| crystal | system | functional | remark | segregation energy relative to the equivalent site in bulk RuAl (negative if bound), most stable site [eV] |
|---|---|---|---|---|
| Ti-decorated Σ9 [1-10] (221) symmetrical tilt GB in CsCl-type RuAl (Ti on Ru sites) | 1.25 solutes per nm² of boundary | RPBE | not checked against measurements | -0.89 |